Si0.5Ge0.5(100)-(2×1), with one Cl on each dimer atom versus amorphous SiO2 with 4.1 OH per nm², initial uptake of Si2H6 with no inhibitor, precursor at 10 Pa | transition-state theory on HSE06-D3(BJ)//r2SCAN+rVV10 (no better than guessing on published processes) (remark: r2SCAN+rVV10 missed its lab check on sticking probabilities; first steps on ideal surfaces, not a film's selectivity; one patch of a glass that a learned potential made; the limits are for a further step that takes 1 s or no time; the slab has a lower form; this approach missed its lab check on selectivity; uptake on Cl-terminated SiGe may be too low) | log10[r_uptake(Cl-terminated SiGe)/r_uptake(SiO₂)] at 400 °C (lower bound): -3.7 | log10[r_uptake(Cl-terminated SiGe)/r_uptake(SiO₂)] at 500 °C (lower bound): -3.1 | log10[r_uptake(Cl-terminated SiGe)/r_uptake(SiO₂)] at 600 °C (lower bound): -2.6 | upper bound on log₁₀[r_uptake(Cl-terminated SiGe)/r_uptake(SiO₂)] at T = 400 °C: -0.5 | upper bound on log₁₀[r_uptake(Cl-terminated SiGe)/r_uptake(SiO₂)] at T = 500 °C: -0.3 | upper bound on log₁₀[r_uptake(Cl-terminated SiGe)/r_uptake(SiO₂)] at T = 600 °C: -0.2
gas-phase reaction Ru(CO)4(N2) → Ru(CO)4 + N2 | PBE0-D3(BJ) (remark: this method missed its lab check) | bond dissociation enthalpy, ΔH_298: 40.0 kJ/mol | reaction entropy at 298 K and 1 bar: 148 J/(mol K)
Si + Tl system (two neutral atoms in free space), lowest electronic state found, relative to the separate atoms | scalar-relativistic Hartree-Fock (remark: not checked against measurements; lacks spin-orbit coupling, which matters here) | interatomic potential at 1.6 Å: 12.21 eV | interatomic potential at 1.8 Å: 5.444 eV | interatomic potential at 2 Å: 1.683 eV | interatomic potential at 2.2 Å: -0.139 eV | interatomic potential at 2.4 Å: -0.981 eV
Si-N bond-breaking reaction in wet etching of silicon nitride (modeled as a SiF₃-N(SiH₃)₂ cluster) by aqueous HF₂⁻ with NH₄⁺, 3 further explicit waters, etchant at 1 mol/L, its parts already together, associative path | PBE0-D3(BJ)/SMD//B3LYP-D4 (remark: this method missed its lab check) | free energy of the Si–N bond-breaking transition state TS4 relative to the isolated reactants at 25 °C: -36.4 kJ/mol | product-complex free energy at 25 °C, referenced to the free reactants: -57.6 kJ/mol
amorphous InGaZnO₄ at zero adsorbate coverage, etch step HBr(g) → Br (on 2 Zn) + H (on 1 O) (HBr splitting its H-Br bond, starting over Ga and O), 1.16 nm² cell | r2SCAN+rVV10 (remark: not checked against measurements; no saddle was found; one patch of a glass that a learned potential made) | activation barrier relative to the initial state: 0.00 eV
RhAl(110) slab with one Ag atom substituted at the Rh site 2.3 Å below its Al/Rh-terminated surface | rev-vdW-DF2 (remark: this method missed its lab check on pure metals) | E_sub (Ag replacing Rh, solid Ag and Rh as references): 1.93 eV | energy of the impurity at this site relative to the same kind of site 4.3 Å deep (negative means more stable here): -0.53 eV
solid Ga(C14H26N3)(Et)2 (C14H26N3 has SMILES CC(C)(C)NCc1ccc(CNC(C)(C)C)[n-]1), molecular crystal, space group P21/c, 4 formula units per primitive cell, hypothetical packing copied from the Al analogue | rev-vdW-DF2 (remark: this method missed its lab check on differences between like compounds; the molecule's bonding changes as it leaves the crystal; this functional's sublimation energies depend on the pseudopotentials) | electronic energy change on sublimation (no vibrational terms): 150.7 kJ/mol | ΔH_sub(298 K) estimated as ΔE_static − 2RT: 145.7 kJ/mol | negative of the intermolecular contribution to the lattice energy (−U_inter): 162.5 kJ/mol | conformational energy change from the in-crystal to the relaxed gas-phase geometry: -11.9 kJ/mol
tetragonal-phase (P4mm) BaTiO₃(001) with RuO₂-terminated SrRuO₃(001) top and bottom contacts shorted together, 17 cation planes thick, ending in BaO, cubic perovskite SrRuO3 strained to fit the film, abrupt single-domain model, with Pb in place of all the outermost cations at its top interface, polarized away from the top interface, planes counted from the interface that the polarization points away from | r2SCAN+rVV10 (remark: not checked against measurements) | PDOS of cation plane 13 at the Fermi level: 2.1e-05 per eV per cation | PDOS of cation plane 14 at the Fermi level: 0.0034 per eV per cation | PDOS of cation plane 15 at the Fermi level: 0.00085 per eV per cation | PDOS of cation plane 16 at the Fermi level: 0.052 per eV per cation | PDOS of cation plane 17 at the Fermi level: 0.025 per eV per cation
monoclinic HfO₂ (space group P2₁/c), substitutional Li impurity at the Hf site, net spin 1 μB at charge -2 and 0 μB at charge -3 | HISS (remark: one charge is never the lowest (negative U); this method missed its lab check) | (−2/−3) thermodynamic transition level above the valence band edge: 2.02 eV | (−2/−3) thermodynamic transition level below the conduction band edge: 4.56 eV
SiH₄ on an otherwise clean Ta(110) surface, coverage 0.81 per nm², reacted: split into SiH (on Ta) and 3 × H (on Ta), 3 Si-H bonds opened | r2SCAN+rVV10 | nonlocal dispersion contribution to the adsorption energy: -0.28 eV
SiH3(NMe2) adsorbed on bare Si(100), with buckled dimers (p(2×2)), coverage 0.85 per nm², reacted: split into SiH3 (on Si) and C2H6N (on Si), 1 Si-N bond opened | RPBE-D3//r2SCAN+rVV10 (remark: the same calculation in r2SCAN+rVV10 missed its lab check; other products may be lower) | ΔE_ads, reactive, from the gas phase (exothermic < 0): -2.15 eV
gas-phase dissociative attachment (e + TiF₄(NH₃) → NH₃ + TiF₄⁻) | PBE0-D3(BJ)//ωB97X-D3(BJ) (remark: not checked against measurements) | 0 K thermochemical threshold energy: -0.83 eV
dissociation of SiCl(NH₂) into Si(NH₂) and Cl in the gas phase | ωB97M-V//ωB97X-D3(BJ) (remark: not checked against measurements) | BDE at 0 K: 4.61 eV
amorphous In-Ga-O with In:Ga = 2:1, In atom (bonded to 6 O; to 5 O without the defect; 2.37 Å from the defect) at interstitial H (charge -1; as a hydroxyl; nearest metals In at 2.4 Å, In at 2.5 Å, In at 2.6 Å, Ga at 2.8 Å and In at 3.1 Å) | HSE06 on r2SCAN geometries (remark: such values missed their lab check, which had only other elements; a learned potential made the glass; the structure isn't a minimum in HSE06; it may ionize in a larger cell; metals trap two of the electrons, and in HSE06 such forms are almost never as stable as charge +1) | ¹¹⁵In NQCC (C_Q): 191 MHz
amorphous In-Zn oxide (In:Zn = 1:3), Zn atom (bonded to 4 O; to 5 O without the defect; 3.18 Å from the defect) at interstitial H (charge -1; as H on metal; nearest metals Zn at 1.6 Å, Zn at 1.9 Å, In at 2.7 Å, Zn at 2.9 Å and Zn at 2.9 Å) | HSE06 on r2SCAN geometries (remark: such values missed their lab check; a learned potential made the glass; usually not the lowest form at this charge; includes a lasting rearrangement of the glass) | C_Q(⁶⁷Zn): 18.2 MHz
Sc-substituted GaN in the layered hexagonal phase, kept flat, with Sc at 33.3% cation-site occupancy, clamped to the wurtzite phase's (0001) plane at -2% biaxial strain, one quasi-random Ga32Sc16N48 cell | HSE06 on r2SCAN+rVV10 geometries (remark: not checked against measurements) | valence-band edge referenced to that of the wurtzite film, with anion-site alignment: 0.71 eV | ΔEc (conduction-band edge minus that of the wurtzite film, anion-referenced): 0.22 eV